First-principles data

Q: What does PET-OMat-S (machine-learned potential) give for Ba2Mg3CdGe4 (C222)?
A: The polycrystalline transverse sound velocity is 2.574 km s⁻¹ and the θ<sub>D</sub>^el is 287.7 K.

Q: What does PET-OMAD-S (machine-learned potential) give for In<sub>3</sub>AuCu<sub>2</sub>Pd<sub>3</sub>Hf<sub>3</sub> (Imm2)?
A: The polycrystalline transverse sound velocity is 1.715 km s⁻¹ and the θ<sub>D</sub>^el is 224.0 K.

Q: What does PBEsol give for FeBaSO (P2<sub>1</sub>/m) (remark: doubtful: it relaxed to a cell whose proportions differ from the given one's by over 8%)?
A: The polycrystalline transverse sound velocity is 2.704 km s⁻¹ and the θ<sub>D</sub>^el is 339.0 K.

Task: estimate the Stillinger-Weber (force field) result for ZnHg<sub>3</sub>Se<sub>2</sub>STe (Cm).
Answer: polycrystalline transverse sound velocity 1.682 km s⁻¹ and θ<sub>D</sub>^el 186.7 K

Task: estimate the r²SCAN result for TaMg<sub>2</sub>O<sub>3</sub> (P-3m1).
Answer: polycrystalline transverse sound velocity 3.958 km s⁻¹ and θ<sub>D</sub>^el 613.5 K

Task: estimate the PBEsol result for Sn<sub>3</sub>Au<sub>4</sub>GeAs<sub>4</sub> (P1).
Answer: polycrystalline transverse sound velocity 1.730 km s⁻¹ and θ<sub>D</sub>^el 201.2 K

Q: What does MACE-MPA-0 (machine-learned potential) give for Cd<sub>3</sub>Be<sub>2</sub>STe<sub>4</sub> (Imm2)?
A: The polycrystalline transverse sound velocity is 1.867 km s⁻¹ and the θ<sub>D</sub>^el is 204.5 K.

Q: What does PBEsol give for AuCuBa<sub>2</sub> (P6<sub>3</sub>/mmc)?
A: The polycrystalline transverse sound velocity is 1.165 km s⁻¹ and the θ<sub>D</sub>^el is 117.4 K.

Q: What does r²SCAN give for Si<sub>3</sub>N<sub>2</sub>O<sub>3</sub> (Cmcm) (remark: doubtful: it relaxed to a cell whose proportions differ from the given one's by over 8%)?
A: The polycrystalline transverse sound velocity is 5.963 km s⁻¹ and the θ<sub>D</sub>^el is 945.5 K.

Q: What does r²SCAN give for La<sub>2</sub>Ba<sub>2</sub>O<sub>5</sub> (C2/m)?
A: The polycrystalline transverse sound velocity is 2.364 km s⁻¹ and the θ<sub>D</sub>^el is 292.8 K.

Task: estimate the PET-OMat-S (machine-learned potential) result for ordered Zr<sub>2</sub>Sn<sub>0.25</sub>Ge<sub>0.75</sub> (I4mm).
Answer: polycrystalline transverse sound velocity 2.369 km s⁻¹ and θ<sub>D</sub>^el 287.1 K

Task: estimate the PBEsol result for Zn<sub>4</sub>HgS<sub>4</sub>Se (Imm2).
Answer: polycrystalline transverse sound velocity 2.313 km s⁻¹ and θ<sub>D</sub>^el 280.0 K